First-principles data

When monoclinic Sc₆ZrTiO₂ [Cm, No. 8] is calculated with DFT (PBEsol), the lowest optical phonon frequency at Γ (imaginary shown as negative) is 106.1 cm^-1.
We ran EAM (force field) on monoclinic Ti₂WAl₂ [C2/m, No. 12] (remark: doubtful: it relaxed to a cell whose proportions differ from the given one's by over 8%) and found that its lowest optical phonon frequency at Γ (imaginary shown as negative) is 79.35 cm^-1.
When tetragonal MgTiZn [P4/nmm, No. 129] is calculated with DFT (PBEsol), the lowest optical phonon frequency at Γ (imaginary shown as negative) is 104.0 cm^-1.
When rhombohedral Rh₃Al₃Si [R-3m, No. 166] is calculated with DFT (PBEsol), the lowest optical phonon frequency at Γ (imaginary shown as negative) is 58.22 cm^-1.
When CCl3F3Si [C2/m] is calculated with SevenNet-l3i5+D3(BJ) (machine-learned potential), the lowest optical phonon frequency at Γ (imaginary shown as negative) is 25.60 cm^-1.
When orthorhombic Fe₄Pt₂Au₃ [Imm2, No. 44] is calculated with PET-OMat-S (machine-learned potential), the lowest optical phonon frequency at Γ (imaginary shown as negative) is 45.30 cm^-1.
When ScZr3Co8 [R3m] is calculated with MACE-MPA-0 (machine-learned potential), the lowest optical phonon frequency at Γ (imaginary shown as negative) is 76.23 cm^-1.
We ran MACE-MPA-0 (machine-learned potential) on orthorhombic ScCrO₄ [Cmcm, No. 63] and found that its lowest optical phonon frequency at Γ (imaginary shown as negative) is 111.0 cm^-1.
When trigonal CuLi₂IrH₆ [P-3m1, No. 164] is calculated with DFT-LDA, the lowest optical phonon frequency at Γ (imaginary shown as negative) is -67.81 cm^-1.
When trigonal YZrSbO₆ [P312, No. 149] is calculated with DFT (PBEsol), the lowest optical phonon frequency at Γ (imaginary shown as negative) is 86.58 cm^-1.
When monoclinic Au₂CdSiS₂Se₂ [C2, No. 5] is calculated with DFT (PBEsol), the lowest optical phonon frequency at Γ (imaginary shown as negative) is 24.72 cm^-1.
When tetragonal CHN [I4mm, No. 107] (external pressure of 1 GPa) is calculated with r²SCAN+D3(BJ), the lowest optical phonon frequency at Γ (imaginary shown as negative) is 244.8 cm^-1.
When tetragonal XeF₄ [I4/m, No. 87] is calculated with rVV10, the lowest optical phonon frequency at Γ (imaginary shown as negative) is 133.1 cm^-1.
When rhombohedral Pt₂Ga₅ [R-3m, No. 166] is calculated with PET-OMAD-S (machine-learned potential), the lowest optical phonon frequency at Γ (imaginary shown as negative) is 48.43 cm^-1.
When monoclinic PbHgTe₂ [C2/m, No. 12] is calculated with MACE-MPA-0 (machine-learned potential), the lowest optical phonon frequency at Γ (imaginary shown as negative) is -34.35 cm^-1.
We ran DFT (PBEsol) on rhombohedral BaCa₂Zn₂CdSn [R3m, No. 160] and found that its lowest optical phonon frequency at Γ (imaginary shown as negative) is 39.89 cm^-1.